With RPBE, we obtain for tantalum(III) nitride (space group #187) (WC structure, sheared on the (0001) plane in the [1-100] direction with 4 GPa superimposed hydrostatic pressure, other stresses relaxed, stress and strain measured from the pressurized state) (remark: not checked against measurements) a τ_ideal (true shear stress, first peak) of 26.2 GPa and a γ_eng at τ_peak of 15.4 %.
Calculations on the gas-phase DEA reaction BFCl + e⁻ → BCl + F⁻ with B2GP-PLYP-D3(BJ)//ωB97X-D3(BJ) (remark: not checked against measurements) yield an E_th (thermochemical, 0 K) of 2.12 eV.
With DFT (r2SCAN), we obtain for oxygen vacancy in Pt(111)/a-SiO2/Pt(111) stack (N = 9.9×10¹³ cm⁻², a-SiO2 site coordinated to 2 Si, 10.5 Å from the electrode's outermost plane at interface 2) (remark: one site in one model) a stable charge state for E_F at the electrode Fermi level of 0.00 e, a defect-to-electrode electron transfer (Bader charge analysis) of 0.00 and a shortest Si···Si distance across the vacancy site of 2.42 Å.
With HSE06 on r²SCAN geometries, we obtain for an H on metal at an O vacancy holding one H (charge +1) in amorphous In-Ga-Zn oxide (In:Ga:Zn = 10:1:1) (remark: such values missed their lab check, which had only other elements; a learned potential made the glass) a mean magnitude of the ²H quadrupolar coupling constant C_Q over 12 sites of 0.051 MHz, a ²H C_Q magnitude (min. of 12 sites) of 0.025 MHz, a ²H quadrupole coupling e²qQ/h (C_Q), largest magnitude among 12 sites of 0.065 MHz and a variability (1 SD) in the magnitude of the ²H QCC (C_Q) across 12 sites of 0.014 MHz.
Experiment gives Si (Fd-3m) a defect level below the conduction band of 0.58 eV (for Ta, donor, interstitial) and a defect level below the conduction band of 0.58 eV (for Ta, donor, probably interstitial). With DFT (r2SCAN), we obtain for an interstitial tantalum atom in elemental silicon (net magnetization 2 μB (q = +1), 1 μB (q = 0)) (remark: the spin is unsure; this method missed its lab check) a donor level (+/0) above E_v of 0.35 eV and a donor level (+/0) below E_c of 0.42 eV.
With CCSD(T)//ωB97X-D3(BJ), we obtain for the electron-induced heterolytic cleavage SeCl(SH) → Se(SH)⁺ + Cl⁻ in the gas phase (remark: not checked against measurements; a ground state's spin is unsure) an E_th (thermochemical, 0 K) of 7.93 eV.
With ωB97M-V//ωB97X-D3(BJ), we obtain for the gas-phase reaction TiF4 + N2H4 → Ti(NH2NH)F3 + HF (remark: this method missed its lab check on transition metals' reaction enthalpies) an enthalpy change from reactants to products at 298 K of 46.7 kJ/mol, a Gibbs free energy change for the reaction at 100 °C and 1 bar of 48.1 kJ/mol, a Gibbs free energy change for the reaction at 200 °C and 1 bar of 48.3 kJ/mol, a Gibbs free energy change for the reaction at 300 °C and 1 bar of 48.1 kJ/mol and a Gibbs free energy change for the reaction at 400 °C and 1 bar of 47.8 kJ/mol.
With hybrid DFT (HSE06), we obtain for Ge on Ti's site in anatase TiO2 (space group I41/amd) (in its lowest form at each charge) (remark: not checked against measurements) a donor level (+/0) above E_v of 0.61 eV, a pressure coefficient of ε(+1/0) − E_V of -12 meV/GPa and a pressure dependence of the (+1/0) level depth below E_C, d(E_C − E_T)/dP of 11 meV/GPa.
With B2GP-PLYP-D3(BJ)//ωB97X-D3(BJ), we obtain for the gas-phase dissociative electron attachment e⁻ + SiHClBrI → SiHClI + Br⁻ (remark: not checked against measurements) an E_th (thermochemical, 0 K) of 0.57 eV.
Calculations on the reaction [C11H19O2]* + HfCl4 → Cl* + [C11H19O2]HfCl3 at a full inhibitor layer of 2,2,6,6-tetramethyl-3,5-heptanedione (enol) (bound by Hthd + NH2* → C11H19O2* + NH3; 1.7 per nm²) on amorphous Si3N4 with 4.3×10¹⁴ cm⁻² NH2 and 4.3×10¹⁴ cm⁻² NH (at a gas pressure of 10 Pa, in a 1.16 nm² simulation cell) with transition-state theory on r²SCAN+rVV10 (remark: not checked against measurements; from a constrained structure, not a true saddle; its edge-sharing tetrahedra may be unusually reactive; one patch of a glass that a learned potential made; the slab has a lower form; with estimated vibrations) yield a lg(A/s⁻¹) for the forward reaction of the adsorbed reactant, T = 250 °C of 10.8 and a common logarithm of the forward reaction rate coefficient (per second, from the adsorbed state) at 250 °C of -18.3.
With ωB97M-V//ωB97X-D3(BJ), we obtain for the gas-phase dissociative electron attachment e⁻ + Fe(CO)4(NCMe) → Fe(CO)3(NCMe)⁻ + CO (NCMe: acetonitrile) (remark: not checked against measurements; the double hybrid and the other functionals disagree) an E_th (thermochemical, 0 K) of 0.42 eV.
With r²SCAN with half a core hole, we obtain for an O atom (neighbours Zn at 1.89 Å (which has 4 O), Zn at 1.91 Å (4 O), Zn at 2.07 Å (3 O), In at 2.21 Å (7 O); 2.88 Å from the defect) at an O vacancy (charge 0; the missing O was bonded to 1 In and 3 Zn; nearest metals In at 1.5 Å, Zn at 1.5 Å, Zn at 2.4 Å, Zn at 2.9 Å and In at 3.5 Å) in amorphous In-Ga-Zn oxide (In:Ga:Zn = 5:1:6) (1 eV broadening, energy scale calibrated to ZnO's measured peak) (remark: such values missed their lab check; a learned potential made the glass; it may ionize in a larger cell) an O K-edge absorption threshold (taken at a cross-section of 0.25 Mb) of 532.03 eV, a centre of gravity of the oxygen K-edge X-ray absorption spectrum over 528–548 eV of 538.96 eV, an O K-edge XAS peak position (1st of 4 peaks) of 534.0 eV, a hν at the 2nd of 4 O K-edge absorption maxima of 535.5 eV, an energy position of peak 3 of 4 in the O K-edge absorption spectrum of 538.7 eV and an O K-edge XAS peak position (4th of 4 peaks) of 546.0 eV.
Calculations on an isolated pair of neutral Li and Ta atoms (lowest electronic state found, head-on collision, by centre-of-mass energy) with scalar-relativistic r²SCAN (remark: not checked against measurements) yield a distance of closest approach at 300 eV of 0.531 Å, a distance of closest approach at 1000 eV of 0.347 Å and a distance of closest approach at 3000 eV of 0.2182 Å.
Calculations on the gas-phase reaction [GaMe2(OEt)]2 → 2 GaMe2(OEt) with a collision-limit estimate on ωB97M(2)//PBE0-D3(BJ) (remark: not checked against measurements) yield a log10 of an upper bound on the high-pressure rate constant in s⁻¹ at 200 °C of -0.6, a log10 of an upper bound on the high-pressure rate constant in s⁻¹ at 300 °C of 3.0 and a log10 of an upper bound on the high-pressure rate constant in s⁻¹ at 400 °C of 5.6.
Calculations on the aqueous reaction of H3PO4 with Si(NHSiH3)2(OH)–NHSiH3 (a molecular model of silicon nitride) to cleave the Si–N linkage (associative pathway, 3 additional explicit waters, etchant concentration 1 mol/L) with B3LYP-D4/C-PCM (remark: this method missed its lab check; the vibrations don't confirm a saddle; ωB97M-V's Si-N barriers are far below those from measured etch rates) yield a free energy rise between the two structures that determine the ωB97M-V barrier (25 °C) of 43.9 kJ/mol.
Calculations on the second transition state in the aqueous oxidation of the Ge-H bond of Ge(GeH3)2F-H (a cluster model of germanium) by HO2⁻ (3 further explicit waters, etchant at 1 mol/L, multistep oxidation; at this point: H-O forms, Ge-H breaks, O-O breaks and H transfer) with ωB97M-V/SMD//B3LYP-D4 (remark: probably too high, as this functional overestimates saddles with a long O-O bond) yield a Wiberg bond index of the Ge–H bond to the leaving group of 0.55, a central Ge atomic charge (IAO) of 0.77 e and an IAO charge on the leaving H of -0.10 e.
Calculations on As on N's site in Si2ON2 (space group Cmc21) with hybrid DFT (HSE06) yield a PL FWHM (300 K, electron capture, initial charge +1) of 0.68 eV.
With vdW-DF2, we obtain for WCl5 adsorbed on bare RuAl(110) (coverage 1.00 per nm², intact) (remark: the same calculation in r2SCAN+rVV10 missed its lab check; at best metastable, as a reacted form is lower in r2SCAN+rVV10) an E_ad (negative values indicate attraction to the surface) of -2.61 eV.
Calculations on a slab model of the tetragonal ZrO2 (100) surface (P42/nmc, free-standing, 8 cation layers) (reference cell for hkl: 3.6 × 3.6 × 5.2 Å, O → NH substitutions per face: 3 per 37 Å²) with one-shot HSE06 on r²SCAN+rVV10 orbitals and geometries (remark: not checked against measurements; it may have no barrier to the lower form; only metastable) yield a surface formation energy (mean of both faces, relative to the crystal and free NH3 and H2O at 0 K) of 2.6 J/m2 and an energy measured from bulk monoclinic (P21/c) and reservoirs of free NH3 and H2O at 0 K of 855.8 meV per cation.
With r²SCAN+rVV10, we obtain for one H2O molecule in amorphous phase of HfSiO4 (at rest in the lowest-energy site of one cell, centered 2.5 Å from the nearest atom of the pristine glass, shortest contact H–O 1.63 Å) (remark: a learned potential made the glass; for the intact gas, which may also react with the glass) a harmonic vibrational frequency of the guest's highest mode with the glass atoms frozen of 3800 cm^-1, a 2nd highest harmonic normal-mode frequency of the gas species with the glass network fixed of 3240 cm^-1, a 3rd highest harmonic frequency of the guest (host atoms fixed) of 1570 cm^-1, a 4th largest harmonic wavenumber of the guest species with the host immobilized of 780 cm^-1, a 5th largest harmonic wavenumber of the guest species with the host immobilized of 630 cm^-1 and a 6th largest harmonic wavenumber of the guest species with the host immobilized of 410 cm^-1.
With ωB97X-D3(BJ), we obtain for gaseous MoOCl(NEt2) (name: chloro(diethylamido)oxomolybdenum) (remark: a ground state's spin is unsure) a Cl Hirshfeld spin population of 0.09 and a Hirshfeld spin population on the NEt2 ligand of 0.15.
With PBE0-D3(BJ)//ωB97X-D3(BJ), we obtain for gaseous Mn(CO)2 (name: dicarbonylmanganese) an adiabatic IP of 6.65 eV.
Calculations on elemental tantalum (space group #229) ([221] tensile deformation with full transverse and shear relaxation) with DFT (r2SCAN) (remark: past the first instability in r2SCAN) yield a deformation energy ΔE at 22.5% strain in tension of 324.1 meV per atom, a deformation energy ΔE at 25% strain in tension of 385.0 meV per atom, a deformation energy ΔE at 27.5% strain in tension of 448.3 meV per atom, a deformation energy ΔE at 30% strain in tension of 512.5 meV per atom, a deformation energy ΔE at 32.5% strain in tension of 575.7 meV per atom and a deformation energy ΔE at 35% strain in tension of 635.8 meV per atom.
Calculations on a C atom (in C8H13HfO; bonded to 3 H and C) of the adsorbed product of the step O-H* + Hf(MeCp)2Me(OMe) → O-Hf(MeCp)Me(OMe)* + MeCpH on monoclinic HfO2(-111) hydroxylated to 2.3 bridged and 2.3 terminal OH groups/nm² (coverage = 0.76/nm2) with r²SCAN ΔSCF on r²SCAN+rVV10 geometries (remark: not checked against measurements; the product may have lower forms) yield a core-level C 1s binding-energy shift (relative to C bonded to 3 H and C in gaseous Hf(MeCp)2Me(OMe)) of -0.30 eV, an initial-state part of the C 1s shift (relative to C bonded to 3 H and C in gaseous Hf(MeCp)2Me(OMe)) of 0.51 eV and a final-state (screening) part of the C 1s shift (relative to C bonded to 3 H and C in gaseous Hf(MeCp)2Me(OMe)) of -0.81 eV.
Calculations on the gas-phase reaction Cd(NMe2)2 → Cd(NMe2) + NMe2 with a collision-limit estimate on r²SCAN-D4//PBE0-D3(BJ) (remark: not checked against measurements) yield a log10 of an upper bound on the high-pressure rate constant in s⁻¹ at 200 °C of 0.4, a log10 of an upper bound on the high-pressure rate constant in s⁻¹ at 300 °C of 3.8 and a log10 of an upper bound on the high-pressure rate constant in s⁻¹ at 400 °C of 6.2.
With DFT (r2SCAN), we obtain for interstitial F in Mo3Si (space group Pm-3n) (under 1 bar each of HF and H2, if no compound forms) (remark: not checked against measurements) a common logarithm of the equilibrium F-to-host atom ratio in solid solution at 100 °C of -68.4, a common logarithm of the equilibrium F-to-host atom ratio in solid solution at 400 °C of -39.7 and a common logarithm of the equilibrium F-to-host atom ratio in solid solution at 800 °C of -26.4.
Calculations on an O atom (bonded to 1 In, 1 Ga and 1 Zn; 2.92 Å from the defect) at interstitial H (charge -1; as a hydroxyl; nearest metals Zn at 2.3 Å, Ga at 2.3 Å, Ga at 2.5 Å, Ga at 2.6 Å and Zn at 2.9 Å) in InGaZnO4 (amorphous) with LAK on r²SCAN geometries (remark: such values missed their lab check; a learned potential made the glass; it may ionize in a larger cell; metals trap two of the electrons, and in HSE06 such forms are almost never as stable as charge +1) yield a ¹⁷O quadrupolar coupling constant C_Q of 4.14 MHz.
With CCSD(T)//ωB97X-D3(BJ), we obtain for the electron-induced heterolytic cleavage Si(O)HBr → SiHBr⁺ + O⁻ in the gas phase (remark: not checked against measurements) an E_th (thermochemical, 0 K) of 13.62 eV.
Calculations on the elementary step CCC* → C2* + C* on NiAl(110) with mixed Al/Ni termination with harmonic transition-state theory on RPBE//rev-vdW-DF2 yield a base-10 logarithm of the forward reaction rate constant in s⁻¹ at 200 °C of 0.6, a base-10 logarithm of the forward reaction rate constant in s⁻¹ at 300 °C of 2.8, a base-10 logarithm of the forward reaction rate constant in s⁻¹ at 400 °C of 4.3 and a log10(k_rev/s⁻¹) at 300 °C, per site at unit coverages of 0.2.
Calculations on thermal ALD of Ir on Ir(111) from Ir(Me-amd)(CO)2, then N2O (doses: 10 Pa for 2 s then 100 Pa for 10 s, with 5 s purges, Me-amd: N,N'-dimethylacetamidinate) with a mean-field microkinetic model on rev-vdW-DF2 (worse than guessing on published processes) (remark: this model missed its lab check; the model has no sink for the precursor's carbon, so any that stays limits growth; rests on which adsorbates are assumed to crowd each other; the precursor may go on decomposing, so the real window may end far lower; the film may be impure) yield a minimum ALD-window substrate temperature (50–400 °C scanned) of 275 °C.
Calculations on an additional H atom in a-Ni50Zr50 (in one cell, at the highest saddle of the easiest endless path, with nearby atoms Ni 1.65, Zr 2.06, Zr 2.08, Zr 2.14 Å away, without zero-point energy) with DFT (r2SCAN) (remark: this method missed its lab check on diffusion barriers; the glass itself settled at a site, which makes this unsure; for H in metallic glasses such barriers are mostly above the measured ones; a learned potential made the glass) yield a diffusion barrier of 0.69 eV.
With r²SCAN + Boltzmann transport with a constant mean free path, we obtain for Ag2BaAs2 (space group #139) (at the r2SCAN equilibrium geometry) (remark: not checked against measurements) an orbital magnetoresistance with the field perpendicular to the current (three-axis average, field × mean free path = 100 T nm) of 2.0 %, an orbital magnetoresistance with the field perpendicular to the current (three-axis average, field × mean free path = 1000 T nm) of 68 %, an ordinary (orbital) longitudinal magnetoresistance averaged over three axes at a field–mean-free-path product of 100 T nm of 0.43 % and an ordinary (orbital) longitudinal magnetoresistance averaged over three axes at a field–mean-free-path product of 1000 T nm of 8.0 %.